DFT results

CuVSi (Pnma) was studied in r2SCAN, where its formation energy equals -0.3 eV/atom.

Within r2SCAN, MnCo2CuAl4 (Cmmm) is found to have a magnetic moment of 0.1 μB/atom.

Within r2SCAN, Ti<sub>3</sub>Y<sub>2</sub>B<sub>2</sub> (P2/m) (remark: the magnetic order is undecided) is found to have a magnetic moment of 0.3 μB/atom.

Within r2SCAN+rVV10, TaPtTe3 (P3) is found to have a density of 9.70 g/cm³, an energy above competing phases of 91 meV/atom, a cohesive energy of 4.77 eV/atom and a states at Fermi level of 0.50 per eV per atom.

Within DD-RSH-CAM, AlPO<sub>4</sub> (Cc) is found to have a computed excess of the least direct gap over the band gap by DD-RSH-CAM of 0.34 eV.

Cs3MnBr5 (I4/mcm) was studied in r2SCAN+U+rVV10, where its computed least direct gap equals 4.26 eV.

Within r2SCAN, Ni<sub>2</sub>Ta<sub>5</sub>C<sub>5</sub> (I4/mmm) is found to have a shear modulus of 165.2 GPa and a Young's modulus of 418 GPa.

BeAs<sub>2</sub>O<sub>6</sub> (P-31m) was studied in HSE06, where its magnetic moment equals 0.0 μB/atom.

NbRuSe4 (C2/m) was studied in r2SCAN+rVV10, where its magnetic moment equals 0.0 μB/atom.

NbV2In (Fm-3m) was studied in PBEsol, where its shear modulus equals 52 GPa and its Young's modulus equals 140 GPa.

Ni2ScRuO6 (R3) was studied in r2SCAN+U, where its computed least direct gap equals 1.09 eV.

Within r2SCAN+U+rVV10, Mn<sub>2</sub>S<sub>3</sub>O<sub>12</sub> (P-1) is found to have a magnetic moment of 0.0 μB/atom.

Within r2SCAN+rVV10, In<sub>2</sub>PtGeS<sub>5</sub> (P-1) is found to have a density of 5.81 g/cm³, an energy above competing phases of 33 meV/atom and a cohesive energy of 4.08 eV/atom.

Within r2SCAN+rVV10, VMn<sub>2</sub>S<sub>3</sub> (P6<sub>3</sub>/mcm) is found to have a volume of 16 Å³/atom.

Mn2Ir (I4/mmm) was studied in r2SCAN, where its magnetisation μ0M in r2SCAN equals 0.00 T.

Within r2SCAN+rVV10, BiHg3SeS3Br (P63mc) is found to have a density of 7.41 g/cm³ and a cohesive energy of 2.36 eV/atom.

Within r2SCAN, Mo5Si2 (P-1) is found to have a volume of 15 Å³/atom.

Ti<sub>4</sub>Fe<sub>3</sub>CoLa<sub>8</sub>Si<sub>4</sub>N<sub>12</sub> (P-42m) was studied in r2SCAN, where its largest atomic moment equals 2.14 μB, its magnetisation equals 0.01 T and its size of the spin polarisation at Fermi level equals 26 %.

Nb<sub>2</sub>ScN<sub>3</sub> (P-1) (without spin polarization) was studied in r2SCAN, where its volume equals 12 Å³/atom.

Rh<sub>2</sub>Sc (Fd-3m) was studied in r2SCAN, where its formation energy equals -0.7 eV/atom.

In<sub>3</sub>C<sub>2</sub>F (P1) was studied in r2SCAN, where its formation energy equals -0.6 eV/atom.

CoFe<sub>2</sub>WP<sub>2</sub> (Pmn2<sub>1</sub>) was studied in r2SCAN, where its density equals 9.89 g/cm³, its energy above competing phases equals 30 meV/atom, its cohesive energy equals 5.14 eV/atom and its states at Fermi level equals 0.38 per eV per atom.

Sc<sub>2</sub>Te<sub>3</sub> (C2/m) (without spin polarization) was studied in r2SCAN+rVV10, where its formation energy equals -1.4 eV/atom.

Sn<sub>8</sub>Sr (P-3m1) was studied in r2SCAN+rVV10, where its bulk modulus equals 42 GPa.

FeHg<sub>2</sub>AgTe<sub>4</sub> (I-42m) was studied in r2SCAN+rVV10, where its largest atomic moment equals 3.51 μB, its magnetisation equals 0.00 T and its lead of parallel spins over the best other order equals -109.8 meV per magnetic atom.

La<sub>2</sub>SiN<sub>2</sub>S<sub>2</sub> (P-1) was studied in r2SCAN+rVV10, where its computed least direct gap equals 1.21 eV.

AgHfVO5 (Pna21) (no spin) was studied in r2SCAN+U, where its formation energy equals -2.5 eV/atom.

Within r2SCAN, In<sub>2</sub>Pt<sub>5</sub>Ba (Pnma) is found to have a density of 13.50 g/cm³, an energy above competing phases of 100 meV/atom, a cohesive energy of 4.99 eV/atom and a states at Fermi level of 0.49 per eV per atom.

ordered Hg<sub>0.5</sub>Cd<sub>0.5</sub>S (P-4m2) was studied in r2SCAN+rVV10, where its shear modulus equals 14 GPa and its Young's modulus equals 40 GPa.

MoTa<sub>2</sub>N (Pmn2<sub>1</sub>) was studied in r2SCAN, where its magnetic moment equals 0.0 μB/atom.

Within r2SCAN, Hf<sub>3</sub>YN<sub>5</sub> (Cm) is found to have a volume of 15 Å³/atom.

CrDyGeO<sub>5</sub> (Pbam) was studied in r2SCAN+U, where its density equals 6.94 g/cm³ and its energy above competing phases equals -12 meV/atom.